Computed values

We ran r²SCAN on a Ga atom (bonded to 4 O; 3.61 Å from the defect) at interstitial H (charge -1; as H on metal; nearest metals In at 1.8 Å, In at 1.9 Å, Ga at 2.8 Å, In at 3.4 Å and Ga at 3.5 Å) in In-Ga-Zn oxide (amorphous, 2:1:1 metal atomic ratio) (remark: not checked against measurements; a learned potential made the glass; usually not the lowest form at this charge; without the cell's charged background, about 0.2 eV higher per unit of positive charge; with the core hole its sign may differ) and found that its ΔE_B(Ga 1s, initial state) with respect to the pristine-film Ga average is 0.04 eV and its initial-state Ga 1s core-level shift (CLS) from the same atom's binding energy in the pristine structure is -0.10 eV. We ran r²SCAN on a Ga atom (bonded to 4 O; 3.14 Å from the defect) at interstitial H (charge -1; as a hydroxyl; nearest metals In at 2.6 Å, Zn at 2.7 Å, In at 2.7 Å, Ga at 3.0 Å and Ga at 3.1 Å) in amorphous InGaZnO4 of low density (4.75 g/cm³) (remark: not checked against measurements; a learned potential made the glass; metals trap two of the electrons, and in HSE06 such forms are almost never as stable as charge +1; without the cell's charged background, about 0.2 eV higher per unit of positive charge; with the core hole its sign may differ) and found that its ΔE_B(Ga 1s, initial state) with respect to the pristine-film Ga average is 0.10 eV and its initial-state Ga 1s core-level shift (CLS) from the same atom's binding energy in the pristine structure is -0.01 eV. We ran r²SCAN on a Ga atom (bonded to 4 O; 2.45 Å from the defect) at interstitial H (charge -1; as a hydroxyl; nearest metals Zn at 2.3 Å, Zn at 2.4 Å, Ga at 2.4 Å, Zn at 2.7 Å and Zn at 2.9 Å) in In-Ga-Zn oxide (amorphous, 1:3:6 metal atomic ratio) (remark: not checked against measurements; a learned potential made the glass; metals trap two of the electrons, and in HSE06 such forms are almost never as stable as charge +1; without the cell's charged background, about 0.2 eV higher per unit of positive charge; with the core hole its sign may differ) and found that its ΔE_B(Ga 1s, initial state) with respect to the pristine-film Ga average is 0.24 eV and its initial-state Ga 1s core-level shift (CLS) from the same atom's binding energy in the pristine structure is -0.02 eV. When a Ga atom (bonded to 4 O; 2.47 Å from the defect) at an O vacancy holding two H (charge +2; as one H on metal and a hydroxyl; the missing O was bonded to 2 Ga and 1 Zn; nearest metals Ga at 1.7 Å, Zn at 1.9 Å, Ga at 2.5 Å, Ga at 3.1 Å and In at 3.5 Å) in In-Ga-Zn oxide (amorphous, 1:3:2 metal atomic ratio) is calculated with r²SCAN (remark: not checked against measurements; a learned potential made the glass; without the cell's charged background, about 0.2 eV higher per unit of positive charge; with the core hole its sign may differ), the ΔE_B(Ga 1s, initial state) with respect to the pristine-film Ga average is 0.18 eV and the initial-state Ga 1s core-level shift (CLS) from the same atom's binding energy in the pristine structure is 0.29 eV. We ran r²SCAN on a Ga atom (bonded to 5 O; 2.97 Å from the defect) at interstitial H (charge -1; as H on metal; nearest metals Ga at 1.5 Å, Ga at 2.9 Å, Ga at 2.9 Å, Ga at 3.0 Å and Ga at 3.0 Å) in amorphous-phase Ga2O3 (remark: not checked against measurements; a learned potential made the glass; usually not the lowest form at this charge; includes a lasting rearrangement of the glass; without the cell's charged background, about 0.2 eV higher per unit of positive charge; with the core hole its sign may differ) and found that its ΔE_B(Ga 1s, initial state) with respect to the pristine-film Ga average is -0.06 eV and its initial-state Ga 1s core-level shift (CLS) from the same atom's binding energy in the pristine structure is 0.11 eV. When a Ga atom (bonded to 4 O; 3.74 Å from the defect) at interstitial H (charge +1; as a hydroxyl; nearest metals Zn at 2.4 Å, Zn at 2.6 Å, Zn at 2.9 Å, In at 2.9 Å and In at 3.4 Å) in amorphous In-Ga-Zn oxide (In:Ga:Zn = 1:1:2) is calculated with r²SCAN (remark: not checked against measurements; a learned potential made the glass; without the cell's charged background, about 0.2 eV higher per unit of positive charge; with the core hole its sign may differ), the ΔE_B(Ga 1s, initial state) with respect to the pristine-film Ga average is -0.07 eV and the initial-state Ga 1s core-level shift (CLS) from the same atom's binding energy in the pristine structure is 0.05 eV. We ran r²SCAN on a Ga atom (neighbours O at 1.83, 1.87 and 1.88 Å; H at 1.59 Å; nearest metal In at 2.86 Å; 1.59 Å from the defect) at an O vacancy holding two H (charge +2; as one H on metal and a hydroxyl; the missing O was bonded to 1 In and 2 Ga; nearest metals Ga at 1.8 Å, In at 2.1 Å, Ga at 2.2 Å, In at 3.3 Å and Ga at 3.6 Å) in amorphous In-Ga oxide (In:Ga = 1:2) (remark: not checked against measurements; a learned potential made the glass; the structure isn't a minimum in HSE06; without the cell's charged background, about 0.2 eV higher per unit of positive charge; with the core hole its sign may differ) and found that its ΔE_B(Ga 1s, initial state) with respect to the pristine-film Ga average is 0.14 eV and its initial-state Ga 1s core-level shift (CLS) from the same atom's binding energy in the pristine structure is 0.28 eV. We ran r²SCAN on a Ga atom (bonded to 4 O; 3.54 Å from the defect) at an O vacancy (charge +2; the missing O was bonded to 3 In and 1 Ga; nearest metals Ga at 2.1 Å, In at 2.4 Å, In at 2.6 Å, Ga at 3.2 Å and In at 3.3 Å) in amorphous In-Ga oxide (In:Ga = 2:1) (remark: not checked against measurements; a learned potential made the glass; without the cell's charged background, about 0.2 eV higher per unit of positive charge; with the core hole its sign may differ) and found that its ΔE_B(Ga 1s, initial state) with respect to the pristine-film Ga average is 0.41 eV and its initial-state Ga 1s core-level shift (CLS) from the same atom's binding energy in the pristine structure is 0.32 eV. We ran r²SCAN on a Ga atom (neighbours O at 1.80, 1.83, 1.93 and 1.96 Å; nearest metal Ga at 2.91 Å; 2.04 Å from the defect) at an O vacancy (charge +2; the missing O was bonded to 3 Ga; nearest metals Ga at 2.0 Å, Ga at 2.2 Å, Ga at 2.3 Å, Ga at 3.2 Å and Ga at 3.9 Å) in amorphous indium-gallium oxide (1:5 In:Ga) (remark: not checked against measurements; a learned potential made the glass; without the cell's charged background, about 0.2 eV higher per unit of positive charge; with the core hole its sign may differ) and found that its ΔE_B(Ga 1s, initial state) with respect to the pristine-film Ga average is 0.63 eV and its initial-state Ga 1s core-level shift (CLS) from the same atom's binding energy in the pristine structure is 1.00 eV. When a Ga atom (bonded to 4 O; 2.81 Å from the defect) at an O vacancy holding one H (charge +1; as H on metal; the missing O was bonded to 2 In, 1 Ga and 1 Zn; nearest metals Zn at 1.8 Å, In at 2.0 Å, In at 2.1 Å, Ga at 2.8 Å and Ga at 3.5 Å) in In-Ga-Zn oxide (amorphous, 3:1:2 metal atomic ratio) is calculated with r²SCAN (remark: not checked against measurements; a learned potential made the glass; without the cell's charged background, about 0.2 eV higher per unit of positive charge; with the core hole its sign may differ), the ΔE_B(Ga 1s, initial state) with respect to the pristine-film Ga average is 0.23 eV and the initial-state Ga 1s core-level shift (CLS) from the same atom's binding energy in the pristine structure is 0.11 eV. We ran r²SCAN on a Ga atom (bonded to 5 O; 3.78 Å from the defect) at an O vacancy holding one H (charge -1; as H on metal; the missing O was bonded to 3 In; nearest metals In at 1.8 Å, In at 2.0 Å, In at 2.5 Å, Zn at 2.6 Å and In at 3.6 Å) in amorphous In-Ga-Zn oxide (In:Ga:Zn = 3:1:1) (remark: not checked against measurements; a learned potential made the glass; metals trap two of the electrons, and in HSE06 such forms are almost never as stable as charge +1; without the cell's charged background, about 0.2 eV higher per unit of positive charge; with the core hole its sign may differ) and found that its ΔE_B(Ga 1s, initial state) with respect to the pristine-film Ga average is -0.36 eV and its initial-state Ga 1s core-level shift (CLS) from the same atom's binding energy in the pristine structure is -0.12 eV. When a Ga atom (bonded to 5 O; to 4 O without the defect; 3.98 Å from the defect) at interstitial H (charge -1; as H on metal; nearest metals Ga at 1.6 Å, Ga at 2.5 Å, In at 2.7 Å, Ga at 2.9 Å and Ga at 3.4 Å) in In-Ga-Zn oxide (amorphous, 1:4:1 metal atomic ratio) is calculated with r²SCAN (remark: not checked against measurements; a learned potential made the glass; usually not the lowest form at this charge; without the cell's charged background, about 0.2 eV higher per unit of positive charge; with the core hole its sign may differ), the ΔE_B(Ga 1s, initial state) with respect to the pristine-film Ga average is -0.59 eV and the initial-state Ga 1s core-level shift (CLS) from the same atom's binding energy in the pristine structure is -0.20 eV. We ran r²SCAN on a Ga atom (bonded to 5 O; to 4 O without the defect; 2.52 Å from the defect) at interstitial H (charge -1; as a hydroxyl; nearest metals Ga at 2.5 Å, Ga at 2.5 Å, Zn at 2.6 Å, Zn at 2.7 Å and Ga at 3.1 Å) in amorphous gallium-zinc oxide (2:1 Ga:Zn) (remark: not checked against measurements; a learned potential made the glass; metals trap two of the electrons, and in HSE06 such forms are almost never as stable as charge +1; includes a lasting rearrangement of the glass; without the cell's charged background, about 0.2 eV higher per unit of positive charge; with the core hole its sign may differ) and found that its ΔE_B(Ga 1s, initial state) with respect to the pristine-film Ga average is -0.18 eV and its initial-state Ga 1s core-level shift (CLS) from the same atom's binding energy in the pristine structure is -0.19 eV. We ran r²SCAN on a Ga atom (bonded to 5 O; 3.97 Å from the defect) at an O vacancy (charge 0; the missing O was bonded to 2 Ga and 2 Zn; nearest metals Ga at 1.5 Å, Ga at 1.7 Å, Zn at 2.5 Å, Zn at 2.6 Å and Ga at 3.3 Å) in amorphous Ga-Zn oxide (Ga:Zn = 5:1) (remark: not checked against measurements; a learned potential made the glass; with the core hole its sign may differ) and found that its ΔE_B(Ga 1s, initial state) with respect to the pristine-film Ga average is -0.04 eV and its initial-state Ga 1s core-level shift (CLS) from the same atom's binding energy in the pristine structure is -0.06 eV. When a Ga atom (bonded to 4 O; to 5 O without the defect; 3.41 Å from the defect) at interstitial H (charge -1; as H on metal; nearest metals Zn at 1.6 Å, Zn at 1.8 Å, Ga at 2.8 Å, Ga at 2.9 Å and Ga at 3.1 Å) in amorphous gallium-zinc oxide (1:2 Ga:Zn) is calculated with r²SCAN (remark: not checked against measurements; a learned potential made the glass; usually not the lowest form at this charge; without the cell's charged background, about 0.2 eV higher per unit of positive charge; with the core hole its sign may differ), the ΔE_B(Ga 1s, initial state) with respect to the pristine-film Ga average is 0.29 eV and the initial-state Ga 1s core-level shift (CLS) from the same atom's binding energy in the pristine structure is -0.16 eV. When a Ga atom (neighbours O at 1.89, 1.89, 1.93 and 1.97 Å; H at 1.65 Å; nearest metal Ga at 3.00 Å; 1.65 Å from the defect) at interstitial H (charge -1; as H on metal; nearest metals Ga at 1.7 Å, Ga at 2.2 Å, In at 2.3 Å, In at 2.9 Å and Ga at 3.1 Å) in amorphous indium-gallium oxide (1:1 In:Ga) is calculated with r²SCAN (remark: not checked against measurements; a learned potential made the glass; usually not the lowest form at this charge; includes a lasting rearrangement of the glass; without the cell's charged background, about 0.2 eV higher per unit of positive charge; with the core hole its sign may differ), the ΔE_B(Ga 1s, initial state) with respect to the pristine-film Ga average is -0.41 eV and the initial-state Ga 1s core-level shift (CLS) from the same atom's binding energy in the pristine structure is -0.33 eV. When a Ga atom (bonded to 4 O; 2.54 Å from the defect) at interstitial H (charge -1; as H on metal; nearest metals In at 1.8 Å, In at 2.1 Å, Zn at 2.5 Å, Ga at 2.5 Å and Zn at 3.2 Å) in amorphous In-Ga-Zn oxide (In:Ga:Zn = 4:2:3) is calculated with r²SCAN (remark: not checked against measurements; a learned potential made the glass; usually not the lowest form at this charge; without the cell's charged background, about 0.2 eV higher per unit of positive charge; with the core hole its sign may differ), the ΔE_B(Ga 1s, initial state) with respect to the pristine-film Ga average is 0.13 eV and the initial-state Ga 1s core-level shift (CLS) from the same atom's binding energy in the pristine structure is -0.09 eV. When a Ga atom (bonded to 4 O; 2.89 Å from the defect) at an O vacancy holding one H (charge -1; as H on metal; the missing O was bonded to 3 In and 1 Ga; nearest metals Ga at 2.3 Å, In at 2.3 Å, In at 2.4 Å, In at 2.5 Å and Zn at 3.1 Å) in amorphous In-Ga-Zn oxide (In:Ga:Zn = 1:2:1) is calculated with r²SCAN (remark: not checked against measurements; a learned potential made the glass; it may ionize in a larger cell; metals trap two of the electrons, and in HSE06 such forms are almost never as stable as charge +1; includes a lasting rearrangement of the glass; without the cell's charged background, about 0.2 eV higher per unit of positive charge; with the core hole its sign may differ), the ΔE_B(Ga 1s, initial state) with respect to the pristine-film Ga average is -0.17 eV and the initial-state Ga 1s core-level shift (CLS) from the same atom's binding energy in the pristine structure is -0.08 eV. When a Ga atom (bonded to 5 O; 2.39 Å from the defect) at interstitial H (charge +1; as a hydroxyl; nearest metals Ga at 2.4 Å, In at 2.5 Å, Ga at 2.5 Å, In at 2.6 Å and In at 3.3 Å) in amorphous indium-gallium oxide (3:1 In:Ga) is calculated with r²SCAN (remark: not checked against measurements; a learned potential made the glass; without the cell's charged background, about 0.2 eV higher per unit of positive charge; with the core hole its sign may differ), the ΔE_B(Ga 1s, initial state) with respect to the pristine-film Ga average is -0.02 eV and the initial-state Ga 1s core-level shift (CLS) from the same atom's binding energy in the pristine structure is 0.19 eV. When a Ga atom (bonded to 4 O; 3.63 Å from the defect) at an O vacancy (charge +2; the missing O was bonded to 3 In; nearest metals In at 2.2 Å, In at 2.9 Å, In at 3.0 Å, Zn at 3.1 Å and Ga at 3.6 Å) in amorphous In-Ga-Zn oxide (In:Ga:Zn = 2:1:2) is calculated with r²SCAN (remark: not checked against measurements; a learned potential made the glass; without the cell's charged background, about 0.2 eV higher per unit of positive charge; with the core hole its sign may differ), the ΔE_B(Ga 1s, initial state) with respect to the pristine-film Ga average is 0.23 eV and the initial-state Ga 1s core-level shift (CLS) from the same atom's binding energy in the pristine structure is 0.12 eV. We ran r²SCAN on a Ga atom (bonded to 4 O; 2.65 Å from the defect) at interstitial H (charge -1; as a hydroxyl; nearest metals Ga at 2.5 Å, Ga at 2.7 Å, In at 2.8 Å, In at 3.0 Å and Ga at 3.2 Å) in In-Ga-Zn oxide (amorphous, 2:3:1 metal atomic ratio) (remark: not checked against measurements; a learned potential made the glass; it may ionize in a larger cell; metals trap two of the electrons, and in HSE06 such forms are almost never as stable as charge +1; without the cell's charged background, about 0.2 eV higher per unit of positive charge; with the core hole its sign may differ) and found that its ΔE_B(Ga 1s, initial state) with respect to the pristine-film Ga average is -0.40 eV and its initial-state Ga 1s core-level shift (CLS) from the same atom's binding energy in the pristine structure is 0.15 eV.